Simulation summary

| formula | space group | case | theory | isotropic ¹⁷O HFCC [MHz] | ¹⁷O dipolar hyperfine coupling T (A∥ = a_iso + 2T) [MHz] | CQ(¹⁷O) [MHz] | spin-up minus spin-down electron count in the atom's Voronoi cell [electrons] |
|---|---|---|---|---|---|---|---|
| beta-Ga2O3 | No. 12 | iridium substitutional on gallium, charge +2, spin 1, on the Ga site with 6 O at a mean 2.00 Å, about Cs symmetry, nucleus: O with 2 Ga at 1.90 to 2.03 Å and 1 Ir at 1.94 Å, 1.94 Å from the atom with the most spin, mean of 2 alike | DD-PBE0 on HSE06 geometries | -10.1 | -13.9 | -4.93 | 0.158 |